{"formula": "alpha-Al2O3", "sg": "R-3c", "case": "interstitial Ir, charge +2, spin 1/2, about Ci symmetry, nucleus: Al with 6 O at 1.81 to 1.99 Å, 3.75 Å from the atom with the most spin, mean of 2 alike", "xc": "PBEsol on HSE06 geometries", "remark": "the isotropic part lacks core polarization", "isotropic ²⁷Al hyperfine coupling a [MHz]": 13.4, "axial ²⁷Al hyperfine coupling b (A∥ = a + 2b) [MHz]": 1.45}
{"formula": "2H-aluminum nitride", "case": "Ir on the Al site, charge -1, spin 3/2, about C3v symmetry, nucleus: Al with 4 N at 1.89 Å, 5.12 Å from the atom with the most spin", "xc": "HSE06", "remark": "the isotropic part lacks core polarization", "isotropic ²⁷Al hyperfine coupling a [MHz]": 3.00, "axial ²⁷Al hyperfine coupling b (A∥ = a + 2b) [MHz]": 0.37}